First-principles data

MgZr4Co5 (space group P4/mmm) by r²SCAN => absorption of a small sphere in water (400 to 700 nm) 12 μm²/μm³, absorption of a small sphere in water (700 to 1350 nm) 6.1 μm²/μm³
Ti6NbPt5 (space group P2/m) by r²SCAN => sizes of spin moments (with spin-orbit coupling, Nb) 0.15 μB
Cs3HgSn4 (space group Pmmn) by r²SCAN => resistivity times mean free path along worst axis 239 ×10⁻¹⁶ Ω m²
Ni2S (space group C2/c) by r²SCAN => quadrupole coupling size (S) 1.93 MHz, highest NQR line (S) 1.03 MHz
NaMn2InBr6 (space group C2/c) by r2SCAN+U+rVV10 => energy above hull 95 meV/atom, density 3.67 g/cm³
LaAuZnAs2 (space group P3m1) by r²SCAN => calculated band gap 0.00 eV
CsAg3Ca4F12 (space group Im-3) by r²SCAN => formation energy -3.13 eV per atom
Cs3Y2BiTe6 (space group C2/m) by r2SCAN+rVV10 => field gradient Vzz (Y) 0.86 ×10²¹ V/m², field gradient's asymmetry (Y) 0.02, field gradient Vzz (Bi) -7.59 ×10²¹ V/m², field gradient's asymmetry (Bi) 0.02, quadrupole coupling size (Bi) 77.5 MHz, highest NQR line (Bi) 12.9 MHz
Ti4Ir2Zn3 (space group C2/m) by r²SCAN => states at the Fermi level 0.73 per eV per atom
YMgPt2Ga2 (space group P-3m1) by r²SCAN => interband ε2 (3 eV) 9.7, interband ε2 (5 eV) 6.9
LaAu2Al5 (space group Immm) by r²SCAN => mean interband ε2 from 800 to 2500 nm 35
TiTaAl6 (space group P4/mmm) by r²SCAN => reflectance (450 nm) 58 %, reflectance (550 nm) 54 %, reflectance (633 nm) 51 %, reflectance (650 nm) 51 %
Y8CTe3S3 (space group R-3m) by r2SCAN+rVV10 => calculated band gap 0.00 eV
Ba5Pd2Ga (space group I4/mcm) by r²SCAN => magnetisation 0.019 T, spin polarisation at Fermi level 5 %
Ti2TaNi2Al5 (space group P4/mbm) by r²SCAN => interband ε2 (0.5 eV) 70, interband ε2 (0.75 eV) 50, interband ε2 (1 eV) 43, interband ε2 (1.25 eV) 29, interband ε2 (1.5 eV) 23, interband ε2 (2 eV) 20
alpha-Al2S3 (space group P61) by r²SCAN => electron mass (in the ab plane) 0.63 m_e, electron mass (along c) 0.66 m_e
Mg6CrVO8 (space group P4/mmm) by r2SCAN+U => reflectance (450 nm) 8 %, reflectance (550 nm) 7 %, reflectance (633 nm) 6 %, reflectance (650 nm) 6 %
TaNbMo2B4 (space group Amm2) by r²SCAN => formation energy -0.70 eV per atom
BiAlV2O8 (space group P-3m1) by r2SCAN shifted to the HSE06 gap => refractive index at long wavelengths 2.12, electronic permittivity 4.47, refractive index at 589 nm 2.19, birefringence at long wavelengths 0.067, birefringence at 589 nm 0.051, Abbe number 21
K4PdO4 (space group I4/m) by r²SCAN => field gradient Vzz (K) 3.04 ×10²¹ V/m², field gradient's asymmetry (K) 0.21, quadrupole coupling size (K) 4.43 MHz, highest NQR line (K) 2.23 MHz, field gradient Vzz (O) 7.05 ×10²¹ V/m², field gradient's asymmetry (O) 0.84
CrVS4 (space group P-6m2) by r2SCAN+rVV10 => mean Bader charge (Cr) 1.30 e, mean Bader charge (V) 1.51 e, mean Bader charge (S) -0.70 e
DyRhGe2 (space group Immm) by r²SCAN => nearest neighbours (Rh–Ge) 2.43 Å, nearest neighbours (Ge–Ge) 2.46 Å, nearest neighbours (Dy–Ge) 2.95 Å, nearest neighbours (Dy–Rh) 3.16 Å
Ti2Ta2In (space group I4/mmm) by r²SCAN => mean Bader charge (Ti) 0.95 e, mean Bader charge (Ta) -0.46 e, mean Bader charge (In) -0.97 e
nickel(II) aluminate (space group Imma) by r2SCAN+U shifted to the HSE06 gap => refractive index at 589 nm (along a) 1.80, refractive index at 589 nm (along b) 1.80, refractive index at 589 nm (along c) 1.81; vs observed: NiAl2O4 (Fd-3m): refractive index = 1.875 (at 589 nm)
BiTe2 (space group C2/m) by r2SCAN+rVV10 => hole mass (along b) 0.11 m_e, hole mass (at 4° from a) 0.20 m_e, hole mass (at 4° from the normal to the ab plane) 1.1 m_e
WRh2Pd (space group Pmmn) by r²SCAN (remark: metallic, and in good metals electrons carry most of the heat) => bulk over shear modulus 2.63, longitudinal sound speed 5.49 km/s, transverse sound speed 2.76 km/s, mean sound speed 3.09 km/s, Debye temperature 379 K, minimum lattice thermal conductivity 1.0 W/(m K)
Ca2ScIr4Ge3 (space group P-4m2) by r²SCAN => formation energy -0.79 eV per atom
LiMnOTe (space group Pmma) by r²SCAN => nearest neighbours (Mn–O) 1.89 Å, nearest neighbours (Li–O) 1.99 Å, nearest neighbours (Mn–Te) 2.86 Å
Ba2CuGa7 (space group P4mm) by r²SCAN => volume 21.8 Å³ per atom
CaPtInSn (space group C2/m) by r²SCAN => elastic constant (C46) 0.4 GPa
Sr7CaCoFe7O24 (space group R3m) by r2SCAN+U => states at the Fermi level per eV per atom of its element (Sr 4d) 0.002, states at the Fermi level per eV per atom of its element (Ca 3d) 0.002, states at the Fermi level per eV per atom of its element (Co 3d) 0.13, states at the Fermi level per eV per atom of its element (Fe 3d) 0.099, states at the Fermi level per eV per atom of its element (O 2p) 0.14
chloroaniline (space group P21/c) by r2SCAN+rVV10 => energy above hull 283 meV/atom, cohesive energy 4.81 eV/atom, density 1.49 g/cm³